DFT results

TASK gives V_O–Cl complex near the a-Al2O3/a-InGaZnO4 interface (6.4 angstroms inside the InGaZnO4 (amorphous) from interface 1) (remark: one site in one model; a metastable level in HSE06; the glass itself may hold the carrier; includes a wider rearrangement of the stack; the same calculation in HSE06 missed its lab check) a (+2/+1) charge transition level above the a-InGaZnO4 VBM of 0.17 eV.
TASK predicts that an O vacancy with 2 N in place of 2 O beside it near the interface of amorphous SiO2 on amorphous InGaZnO4 (model 2) (6.6 Å into the amorphous InGaZnO4 from interface 1) (remark: one site in one model; the defect moves or rebonds away from this site; includes a wider rearrangement of the stack; an unsure charge correction; the same calculation in HSE06 missed its lab check) has a (+4/+3) charge transition level above the a-InGaZnO4 VBM of 1.15 eV and a (+4/+2) charge transition level above the a-InGaZnO4 VBM of 1.13 eV.